MoN (P6$_3$/mmc), (10$\bar{1}$0) surface, film 7.4 angstroms in thickness; PBE (remark: doubtful: it includes the strain energy of another functional's geometry); γ$_{surf}$ 2.14 J/m²
NbC (P6$_3$/mmc), (10$\bar{1}$0) surface, film 21.6 angstroms in thickness; PBE; γ$_{surf}$ 2.51 J/m² [expt.: NbC (Fm-3m): mean surface energy = 2.35 J/m²]
TiHfCN (R3m), (11$\bar{2}$0) surface, film 6.3 angstroms in thickness; vdW-DF-cx (remark: doubtful: it includes the strain energy of another functional's geometry); γ$_{surf}$ 3.65 J/m²
TaRe (Cmmm), (100) surface, 7.9 Å film; r2SCAN+SOC (remark: doubtful: it includes the strain energy of another functional's geometry); γ$_{surf}$ 3.77 J/m²
orthorhombic PtSi, (001) surface, film 12.0 angstroms in thickness; PBEsol (remark: doubtful: it includes the strain energy of another functional's geometry); γ$_{surf}$ 1.72 J/m²
matlockite (PbFCl), (100) surface, film 8.1 angstroms in thickness; PET-MAD-S 1.6 (machine-learned potential); γ$_{surf}$ 0.33 J/m²
Pt (Fm-3m), (001) surface, 7.9 Å film; revPBE (remark: doubtful: it includes the strain energy of another functional's geometry); γ$_{surf}$ 1.63 J/m² [expt.: Pt (Fm-3m): mean surface energy = 2.28 J/m² (solid at melting point)]
MnFe2 (Cmmm), (010) surface, 4.0 Å film; MEAM (force field); γ$_{surf}$ 2.05 J/m²
TaNbTe8 (P422), (100) surface, 19.4 Å film; LDA (remark: doubtful: it includes the strain energy of another functional's geometry); γ$_{surf}$ 0.22 J/m²
Al$_3$PAs$_2$ (P3m1), (11$\bar{2}$0) surface, film 8.0 angstroms in thickness; MACE-MPA-0+D3(BJ) (machine-learned potential); γ$_{surf}$ 0.92 J/m²
CsCl-type CsBr (Pm-3m), (110) surface, 6.0 Å film; PBEsol; γ$_{surf}$ 0.15 J/m²
L12 ScIn$_3$, (111) surface, film 10.3 angstroms in thickness; MACE-MPA-0 (machine-learned potential); γ$_{surf}$ 0.61 J/m²
w-BN, (11$\bar{2}$0) surface, film 6.4 angstroms in thickness; LDA (remark: doubtful: it includes the strain energy of another functional's geometry); γ$_{surf}$ 2.76 J/m²
NbTe$_4$ (P4/mcc), (110) surface, film 18.7 angstroms in thickness; PBEsol (remark: doubtful: it includes the strain energy of another functional's geometry); γ$_{surf}$ 0.30 J/m²
Mg$_2$ZnO$_3$ (Immm), (010) surface, film 8.6 angstroms in thickness; PBE+D4 (remark: doubtful: it includes the strain energy of another functional's geometry); γ$_{surf}$ 1.08 J/m²
ordered Ta$_{0.5}$Nb$_{0.5}$Se$_4$ (P422), (100) surface, film 12.0 angstroms in thickness; PET-OMAD-S (machine-learned potential); γ$_{surf}$ 0.09 J/m²
SrAl4 (I4/mmm), (100) surface, 13.2 Å film; r2SCAN+D4 (remark: doubtful: it includes the strain energy of another functional's geometry); γ$_{surf}$ 0.92 J/m²
CaMoS$_2$Cl (I$\bar{4}$m2), (100) surface, film 5.7 angstroms in thickness; PET-OMat-S (machine-learned potential); γ$_{surf}$ 0.53 J/m²
ordered Nb$_{0.5}$Ta$_{0.5}$Mo (Fm$\bar{3}$m), (110) surface, film 4.5 angstroms in thickness; PBEsol; γ$_{surf}$ 2.93 J/m²
B20 NiSi (P213), (001) surface, 9.0 Å film; PBE; γ$_{surf}$ 0.84 J/m²
PdNiSi$_2$ (P2$_1$), (100) surface, film 9.0 angstroms in thickness; LDA; γ$_{surf}$ 1.38 J/m²
ε-TiH$_2$ (I4/mmm), (101) surface, film 5.1 angstroms in thickness; r2SCAN (remark: doubtful: it includes the strain energy of another functional's geometry); γ$_{surf}$ 1.37 J/m²
ordered InAs$_{0.6}$Sb$_{0.4}$ (I$\bar{4}$m2), (100) surface, film 4.4 angstroms in thickness; PBE+D4 (remark: doubtful: it includes the strain energy of another functional's geometry); γ$_{surf}$ 0.51 J/m²
PtPdTe4 (P21/c), (001) surface, 10.0 Å film; PBE (remark: doubtful: it includes the strain energy of another functional's geometry); γ$_{surf}$ 0.18 J/m²